DFT results

| formula | space group | system | theory | remark | result |
|---|---|---|---|---|---|
| Nb3Ge2 | P4/mbm | (100) surface, 13.6 Å film | optB88-vdW | - | DOS near EF (about ±0.2 eV) 0.659 states/eV per atom |
| In₅AlP₄Sb₂ | #25 | - | DD-r²SCANH | - | theoretical largest gap near EF 0.868 eV; theoretical energy gap between occupied and unoccupied states 0.868 eV |
| Hf₂ZrS₃Se₃ | #157 | nanosheet, 1L nanosheet | HSEsol+SOC | - | theoretical minimum direct band gap 2.070 eV; direction-averaged hole mass mh (harmonic mean) 0.201 m0 |
| Hf2TiSnTe8 | P2/m | - | HSEsol | - | theoretical bandgap energy 0.0 eV |
| CdZnS₂ | #115 | neutral interstitial oxygen atom (Oᵢ), 32-site supercell, all Δμ = 0 relative to the elemental phases | r²SCAN+D4 | - | E_form 0.2 eV |
| Sc₂Pt₃Al | #166 | neutral antisite scandium on the aluminum sublattice (Sc_Al), supercell of 24 atoms | r2SCAN meta-GGA | - | average nearest-neighbor outward relaxation at the defect site 0.049 Å; largest host-atom relaxation distance 0.057 Å |
| LaRuRhAs2 | I-4m2 | neutral Rh-on-La antisite, 25-atom cell, from the pure elements | r2SCAN meta-GGA | - | E_form 3.5 eV |
| MgGa2Se2Te2 | C2 | - | DFT (PBEsol) | - | direction-averaged hole mass mh (harmonic mean) 0.265 m0; shear modulus (VRH average) 17.17 GPa; Hill-averaged Young's modulus 43.90 GPa; Poisson's ratio (Voigt–Reuss–Hill average) 0.279; longitudinal wave velocity of the polycrystalline aggregate 3.399 km/s; transverse sound velocity vt of the polycrystalline aggregate 1.883 km/s |
| Ru₃ZnSi₂ | #123 | - | vdW-DF-C09 | doubtful: it includes the strain energy of another functional's geometry | formation energy -0.5 eV/atom |
| Au₃Ag₂In₄ | #156 | neutral antisite silver on the gold sublattice (Ag_Au) (next to 1 Ag and 7 In), 36-site supercell, all Δμ = 0 relative to the elemental phases | r²SCAN+SOC | doubtful: it includes the strain energy of another functional's geometry | E_form 0.8 eV |
| Hf₄NbC₅ | #12 | neutral hafnium monovacancy (V_Hf) (site 1 of 2), 30-site supercell, all Δμ = 0 relative to the elemental phases | DFT (PBEsol) | doubtful: it relaxed to a cell whose proportions differ from the given one's by over 8% | E_form 9.6 eV |
| YPd₅Si | #123 | gold incorporated on the palladium sublattice (Au_Pd) (12-fold site), on 1 of 20 sublattice sites | rMS-RPBEl | doubtful: it includes the strain energy of another functional's geometry | energy of substitution 0.2 eV |
| MgTm | #221 | - | HISS | - | net spin moment 0.7 Bohr magnetons per atom |
| RhPdNi₂Ge₂ | #99 | neutral antisite palladium on the germanium sublattice (Pd_Ge) (next to 4 Ni, 4 Pd and 1 Rh), supercell of 24 atoms | DFT (PBEsol) | - | DOS near EF (about ±0.4 eV) 0.727 states/eV per atom |
| Cs₂OsO₂Cl₄ | #139 | - | HSE06 hybrid DFT | - | conduction-band effective mass 5.24 m0 |
| BaLa₂Te₄ | #63 | bismuth incorporated on the tellurium sublattice (Bi_Te) (next to 2 Ba and 2 La), on 1 of 16 sublattice sites | optB86b-vdW | doubtful: it includes the strain energy of another functional's geometry | energy of substitution 2.5 eV |
| (100) TaVO₅ surface | #85 | 6.8 Å thin film | HSE06 hybrid DFT | - | EA 4.6 eV |
| (100) Mg₃ZnO₄ surface | #129 | 4.5 Å thin film | DFT (PBEsol) | - | EA 3.7 eV |
| Ta₄CuGa | #124 | titanium incorporated on the tantalum sublattice (Ti_Ta), on 1 of 16 sublattice sites | SevenNet-0 (machine-learned potential) | - | energy of substitution -0.2 eV |
| Ge6SiC | P1 | neutral Ge vacancy (site 1 of 6), 32-atom cell | DFT (PBEsol) | - | largest host-atom relaxation distance 0.477 Å |
| TiMo3S6Se2 | Pmm2 | neutral S vacancy (next to 2 Mo and 1 Ti), 24-atom cell | rVV10 | - | DOS near EF (about ±0.4 eV) 0.281 states/eV per atom |
| TiZrTaSe6 | - | Co substituting for Ti in a sheet, 1 in 4 | HSE06 hybrid DFT | - | theoretical largest gap near EF 0.357 eV; theoretical energy gap between occupied and unoccupied states 0.000 eV |
| Mg4Sc6HfZr | I4/mmm | - | DFT (PBEsol) | - | bulk elastic modulus 57 GPa |
| Ba₂P | #227 | - | DFT (PBEsol) | without LO-TO splitting | highest phonon wavenumber at q = 0 (without LO–TO splitting) 221 cm^-1 |
| (110) Fr₄HfTe₄ surface | #121 | 16.4 Å thin film | PET-MAD-S 1.6+D3(BJ) (machine-learned potential) | - | γ_surf 0.3 J/m2 |
| Sr₂PtH₄ | #139 | neutral platinum self-interstitial (Ptᵢ), supercell of 35 atoms | HSE06 hybrid DFT | - | theoretical largest gap near EF 1.424 eV; theoretical energy gap between occupied and unoccupied states 0.000 eV |
| (112̄0) CoAu₂AgIn surface | #156 | 4.3 Å thin film | HSE06 hybrid DFT | - | theoretical bandgap energy 0.0 eV |
| MgAu₅Ag₂ | #12 | zinc incorporated on the magnesium sublattice (Zn_Mg), on 1 of 4 sublattice sites | r2SCAN meta-GGA | - | unit-cell parameter a 5.741 Å; b lattice parameter 5.746 Å; unit-cell edge length c 8.828 Å; ⟨d⟩ from the doped site to its 12 NNs 2.874 Å; relative change in volume per atom -0.433 % |
| Ti7Nb3Ga3Sb3 | P-62m | - | HSE12 | - | DOS near EF (about ±0.4 eV) 0.505 states/eV per atom |
| (112̄0) Co₄Pd₂Ni surface | #160 | 5.1 Å thin film | DFT (PBEsol) | - | γ_surf 2.2 J/m2 |
| (100) Pr₂Pt₂In surface | #127 | 7.7 Å thin film | DFT (PBEsol) | - | net spin moment 0.9 Bohr magnetons per atom |
| Ru₆GeSi₅ | #47 | manganese incorporated on the ruthenium sublattice (Mn_Ru) (14-fold site), on 1 of 12 sublattice sites | DFT (PBEsol) | - | DOS near EF (about ±0.4 eV) 0.220 states/eV per atom |